- gaseous BBr3(CO)⁺, doublet, cation of: tribromo(carbonyl)boron: ωB97X-D3(BJ) maximum Hirshfeld spin population on a single Br atom 0.49, carbonyl ligand Hirshfeld spin population 0.00